DFT results

Task: estimate the HSE06 hybrid DFT result for the (110) face of Cd₂SSe (space group I4₁/amd) (7.8 Å thick film) (remark: doubtful: this k-mesh is coarse for a metal).
Answer: electron affinity 4.60 eV

Q: What does r²SCAN+D3(BJ) give for a sheet of SnGeSSe3 (space group P21/m) (1 layer)?
A: The cleavage energy is 0.30 J/m^2.